Simulation summary

We ran DFT (LDA) on In2Ga2P2SbAs [Cm, No. 8] (remark: doubtful: it includes the strain energy of another functional's geometry) and found that its energy relative to the Pm ordering with 62% unlike pairs is 15.09 meV atom⁻¹.